DFT results

amorphous Si3N4 with 4.3 NH2 and 4.3 NH per nm², reaction NH2* + aniline → NHPh* + NH3 (surface group's replacement), A_cell = 1.16 nm² / rev-vdW-DF2//r2SCAN+rVV10 (remark: not checked against measurements; its edge-sharing tetrahedra may be unusually reactive; one patch of a glass that a learned potential made) / ΔE from infinitely separated reactants to infinitely separated products -0.26 eV / energy change on going from infinitely separated reactants to surface-bound products, before any desorb -0.76 eV / E_des of the gas-phase product 0.50 eV
amorphous HfO₂ film surface with an areal OH density of 6.7/nm², reaction OH* + nPrCOOH → C4H7O2* + H2O (nPrCOOH = butanoic acid), in-plane cell area 1.19 nm² / optB88-vdW//r2SCAN+rVV10 (remark: not checked against measurements; one patch of a glass that a learned potential made; other bonds change too) / reaction energy from the separated reactants to the adsorbed products -1.58 eV / overall energy change of reaction from isolated reactants to isolated products -0.55 eV / E_des of the gaseous product 1.04 eV
bond cleavage in adsorbed SiHCl yielding SiCl* + H* on the Mo/Si termination of tetragonal MoSi₂(110) / rev-vdW-DF2 (remark: not checked against measurements) / ΔE_r (each adsorbed species calculated separately) 0.07 eV
decomposition of adsorbed Al(C₂H₅)₂ to adsorbed Al(C₂H₅) and adsorbed C₂H₅ on Al/Ni-terminated NiAl(110) / optB88-vdW//rev-vdW-DF2 (remark: this method puts whole depositions too far uphill) / ΔE_r (each adsorbed species calculated separately) 0.32 eV
Cl-covered Si(001)-2×1, reaction SiH2(g) + Cl* → SiH2Cl* (insertion in a surface bond) at a surface Si atom, 2.36 nm² cell / rev-vdW-DF2//r2SCAN+rVV10 (remark: not checked against measurements; a structure isn't fully relaxed) / overall reaction energy, from the separated reactants to the product -2.63 eV
CH₂* → CH* + H* on W(110) / rev-vdW-DF2 (remark: not checked against measurements) / ΔE_r (each adsorbed species calculated separately) -0.88 eV
B/P co-doped amorphous silica (3 B and 2 P per 14 Si, Si₂₈B₆P₄O₇₅ supercell), reaction P-O + NH3 → P-NH2 + H-O of one molecule with one P-O bond, for cleavage of one typical 1.56 Å bond between the P under attack (bound to 4 O) and the departing O (bound to 1 P and 1 Si, bond angle 151°) / PBE0-D3(BJ) on r2SCAN+rVV10 geometries (remark: the same calculation in r2SCAN+rVV10 missed its lab check on reaction energies; the glass is a bond-switching model) / energy change on reaction, starting from the free gas and the gas-free glass (negative when favoured) -0.10 eV
I atom transfer from adsorbed SiI₂ to the Si-terminated TaSi₂(101̄2) surface, leaving SiI* / rev-vdW-DF2 (remark: not checked against measurements; the surface itself rearranges) / ΔE_r (each adsorbed species calculated separately) -0.98 eV
otherwise Cl-covered Si(001)-2×1 with rebonded SB steps, reaction Cl* + H* → HCl(g) (recombinative desorption) at two neighbouring rebonded atoms at a step's foot (Ge-Cl and Ge-H), 4.73 nm² cell / HSE06-D3(BJ)//r2SCAN+rVV10 (remark: not checked against measurements; a state with two lone dangling bonds may have a lower, spin-polarized form) / ΔE to the non-interacting products (reaction energy) 2.32 eV / ΔE_r to the adsorbed product state, prior to desorption 1.82 eV / desorption energy of the gas-phase product 0.50 eV
reaction Mo(N(CH3)2)4* → Mo(CH3NCH2)(N(CH3)2)3* + H* on Mo/N-terminated β-Mo2N(001) / RPBE//rev-vdW-DF2 (remark: this method puts whole depositions too far uphill) / ΔE_r (each adsorbed species calculated separately) -0.24 eV
amorphous SiO2 with 4.1 OH per nm², reaction O-H* + Hf(MeCp)2Me(OMe) → O-Hf(MeCp)2Me* + MeOH (Hf(MeCp)2Me(OMe) = methoxo(methyl)bis(methylcyclopentadienyl)hafnium), 1.45 nm² cell / ωB97M-V//r2SCAN+rVV10 (remark: not checked against measurements; one patch of a glass that a learned potential made; the reference surface relaxed to a lower form; the slab has a lower form) / reaction energy from the separated reactants to the adsorbed products -1.42 eV / overall energy change of reaction from isolated reactants to isolated products -1.25 eV / E_des of the gaseous product 0.17 eV
clean (110) facet of Mo, reaction HfCl4 → HfCl3* + Cl* at a full inhibitor layer of (dimethylamino)trimethylsilane (bound by SiMe3(NMe2) → SiC5H14N* + ½ H2; 2.0 per nm²), in-plane cell area 1.54 nm² / r2SCAN+rVV10 (remark: not checked against measurements; other bonds change too; the inhibitors move aside, over an unknown barrier) / reaction energy from the separated reactants to the adsorbed products -1.89 eV